{"compound": "Rb2SrSn2Se4", "space_group": "C2/m", "system": "(010) surface, 8.4 Å film", "method": "HSE", "electron affinity χ [eV]": 2.49}
{"compound": "pyrite-type magnesium ditelluride", "space_group": "Pa-3, no. 205", "system": "(110) face, 12.4 Å thick layer", "method": "r²SCAN", "electron affinity χ [eV]": 3.83}
{"compound": "2H-tungsten ditelluride", "space_group": "P63/mmc, no. 194", "system": "isolated sheet, 1-layer-thick film", "method": "r²SCAN", "electron affinity χ [eV]": 3.69}
{"compound": "CaAg2SnS4", "space_group": "I-42m, no. 121", "system": "(100) face, 9.2 Å thick layer", "method": "GGA-PBEsol", "electron affinity χ [eV]": 4.07}
{"compound": "UBi2O6", "space_group": "P-3m1, no. 164", "system": "(11-20) face, 7.7 Å thick layer", "method": "HSEsol", "electron affinity χ [eV]": 3.06}
{"compound": "CrSeBr", "system": "S substituting for Se in a sheet, 1 in 12", "method": "HISS", "electron affinity χ [eV]": 5.19}
{"compound": "Y2CF2", "space_group": "P-3m1", "system": "(11-20) surface, 10.9 Å film", "method": "WC", "electron affinity χ [eV]": 1.48}
{"compound": "ordered InSe0.75S0.25", "system": "isolated sheet", "method": "rSCAN", "remark": "doubtful", "electron affinity χ [eV]": 4.36}
{"compound": "Hg2ZnS3", "space_group": "Cmc21, no. 36", "system": "(100) face, 18.1 Å thick layer", "method": "HSE", "electron affinity χ [eV]": 4.58}
{"compound": "LaAsP", "space_group": "P21/c", "system": "(001) surface, 10.1 Å film", "method": "HLE17", "electron affinity χ [eV]": 3.98}
{"compound": "RbLi2BiCl6", "space_group": "R-3, no. 148", "system": "(11-20) face, 13.1 Å thick layer", "method": "BLYP+D3(BJ)", "remark": "doubtful: the cells may differ in a second way, such as a distortion that only some of them made, so their differences needn't come from the stated change", "electron affinity χ [eV]": 3.43}
{"compound": "Rb3BAs2", "space_group": "C2/c, no. 15", "system": "(110) face, 6.5 Å thick layer", "method": "r²SCAN", "electron affinity χ [eV]": 1.25}